First-principles data

Task: estimate the transition-state theory with Eckart tunneling on PBE0-D3(BJ)//ωB97X-D3(BJ) result for the gas-phase reaction HfCp2Cl2 + cyclo[NHSiH2NHSiH2] → Hf(NHSiH2NHSiH2Cl)Cp2Cl (second reactant: a molecular model of a silazane ring of two Si; surface modeled: silicon nitride) (remark: not checked against measurements; a structure keeps a stray imaginary mode).
Answer: log₁₀ of the rate coefficient in cm³ molecule⁻¹ s⁻¹ at 100 °C in the high-pressure limit -18.5, log₁₀ of the rate coefficient in cm³ molecule⁻¹ s⁻¹ at 200 °C in the high-pressure limit -18.1, log₁₀ of the rate coefficient in cm³ molecule⁻¹ s⁻¹ at 300 °C in the high-pressure limit -17.8 and log₁₀ of the rate coefficient in cm³ molecule⁻¹ s⁻¹ at 400 °C in the high-pressure limit -17.6

Task: estimate the transition-state theory with Eckart tunneling on PBE0-D3(BJ)//ωB97X-D3(BJ) result for the ligand-exchange pathway from NbBr5 + Al(C2H5)3 to Nb(C2H5)Br4 + Al(C2H5)2Br in the gas phase (remark: not checked against measurements; overstated, as the saddle lies below the reactants).
Answer: log₁₀ of the rate coefficient in cm³ molecule⁻¹ s⁻¹ at 100 °C in the high-pressure limit -9.6, log₁₀ of the rate coefficient in cm³ molecule⁻¹ s⁻¹ at 200 °C in the high-pressure limit -10.0, log₁₀ of the rate coefficient in cm³ molecule⁻¹ s⁻¹ at 300 °C in the high-pressure limit -10.9 and log₁₀ of the rate coefficient in cm³ molecule⁻¹ s⁻¹ at 400 °C in the high-pressure limit -11.7

Q: What does transition-state theory with Eckart tunneling on r2SCAN-D4//ωB97X-D3(BJ) give for the MoCl3 + HCl abstraction channel of the gas-phase H + MoCl4 reaction (remark: not checked against measurements; overstated, as the saddle lies below the reactants)?
A: The log₁₀ of the rate coefficient in cm³ molecule⁻¹ s⁻¹ at 100 °C in the high-pressure limit is -9.1, the log₁₀ of the rate coefficient in cm³ molecule⁻¹ s⁻¹ at 200 °C in the high-pressure limit is -9.3, the log₁₀ of the rate coefficient in cm³ molecule⁻¹ s⁻¹ at 300 °C in the high-pressure limit is -9.5 and the log₁₀ of the rate coefficient in cm³ molecule⁻¹ s⁻¹ at 400 °C in the high-pressure limit is -9.6.

Q: What does transition-state theory with Eckart tunneling on r2SCAN-D4//ωB97X-D3(BJ) give for the gas-phase silylation Co(CH2CHCH2)(CO)3 + SiH4 → Co(SiH3)(CO)3 + CH3CHCH2 (remark: not checked against measurements; part of the path wasn't followed, so the barrier may be higher)?
A: The log₁₀ of the rate coefficient in cm³ molecule⁻¹ s⁻¹ at 100 °C in the high-pressure limit is -26.0, the log₁₀ of the rate coefficient in cm³ molecule⁻¹ s⁻¹ at 200 °C in the high-pressure limit is -23.2, the log₁₀ of the rate coefficient in cm³ molecule⁻¹ s⁻¹ at 300 °C in the high-pressure limit is -21.4 and the log₁₀ of the rate coefficient in cm³ molecule⁻¹ s⁻¹ at 400 °C in the high-pressure limit is -20.1.

Task: estimate the transition-state theory with Eckart tunneling on ωB97M-V//ωB97X-D3(BJ) result for the gas-phase reaction MoO2Br2 + SiF(OSiH3)3 → MoO2BrF + SiBr(OSiH3)3 (second reactant: a molecular model of a fluoride; surface modeled: silica) (remark: not checked against measurements).
Answer: log₁₀ of the rate coefficient in cm³ molecule⁻¹ s⁻¹ at 100 °C in the high-pressure limit -31.9, log₁₀ of the rate coefficient in cm³ molecule⁻¹ s⁻¹ at 200 °C in the high-pressure limit -28.7, log₁₀ of the rate coefficient in cm³ molecule⁻¹ s⁻¹ at 300 °C in the high-pressure limit -26.6 and log₁₀ of the rate coefficient in cm³ molecule⁻¹ s⁻¹ at 400 °C in the high-pressure limit -25.1

Task: estimate the transition-state theory with Eckart tunneling on r2SCAN-D4//ωB97X-D3(BJ) result for the vapor-phase reaction of Cu(acac)2 with AlH3 to form CuH(acac) and AlH2(acac) (acac: acetylacetonate) (remark: not checked against measurements; in ωB97M-V at 300 °C it's limited by collisions, so only an upper bound; a far lower saddle may exist; overstated, as the saddle lies below the reactants).
Answer: log₁₀ of the rate coefficient in cm³ molecule⁻¹ s⁻¹ at 100 °C in the high-pressure limit -9.4, log₁₀ of the rate coefficient in cm³ molecule⁻¹ s⁻¹ at 200 °C in the high-pressure limit -9.3, log₁₀ of the rate coefficient in cm³ molecule⁻¹ s⁻¹ at 300 °C in the high-pressure limit -9.3 and log₁₀ of the rate coefficient in cm³ molecule⁻¹ s⁻¹ at 400 °C in the high-pressure limit -9.2

Task: estimate the transition-state theory with Eckart tunneling on PW6B95-D3(BJ)//ωB97X-D3(BJ) result for the gas-phase reaction Hf(CH3)2Cp2 + SiH(OSiH3)3 → Hf(Si(OSiH3)3)(CH3)2Cp + CpH (second reactant: a molecular model of a hydride; surface modeled: silica) (remark: not checked against measurements).
Answer: log₁₀ of the rate coefficient in cm³ molecule⁻¹ s⁻¹ at 100 °C in the high-pressure limit -47.5, log₁₀ of the rate coefficient in cm³ molecule⁻¹ s⁻¹ at 200 °C in the high-pressure limit -41.2, log₁₀ of the rate coefficient in cm³ molecule⁻¹ s⁻¹ at 300 °C in the high-pressure limit -37.1 and log₁₀ of the rate coefficient in cm³ molecule⁻¹ s⁻¹ at 400 °C in the high-pressure limit -34.2

Task: estimate the transition-state theory with Eckart tunneling on r2SCAN-D4//ωB97X-D3(BJ) result for the gas-phase addition WOF4 + SiH4 → W(SiH3)(OH)F4 (remark: not checked against measurements; may be far slower at low pressure).
Answer: log₁₀ of the rate coefficient in cm³ molecule⁻¹ s⁻¹ at 100 °C in the high-pressure limit -39.4, log₁₀ of the rate coefficient in cm³ molecule⁻¹ s⁻¹ at 200 °C in the high-pressure limit -33.9, log₁₀ of the rate coefficient in cm³ molecule⁻¹ s⁻¹ at 300 °C in the high-pressure limit -30.2 and log₁₀ of the rate coefficient in cm³ molecule⁻¹ s⁻¹ at 400 °C in the high-pressure limit -27.5